ordered Sn0.125Si0.875C (space group P3m1, trigonal) was studied in HSE06@PBE, where its computed band gap equals 1.75 eV.
Within vdW-DF-C09, LiInB2Si2 (space group P-3m1, trigonal) (at 3 GPa) is found to have a density of states within about 0.2 eV of the Fermi level of 0.222 states/eV per atom.
ScGe2SbTe5 (space group P3m1) was studied in PBE0, where its computed smallest direct gap equals 1.328 eV.
Rb4GaVF12 (space group P-3m1, trigonal) (-3% uniaxial strain along [0001]) was studied in PBEsol, where its energy relative to the unstrained cell equals 0.649 meV/atom and its uniaxial stress, positive in tension equals -0.404 GPa.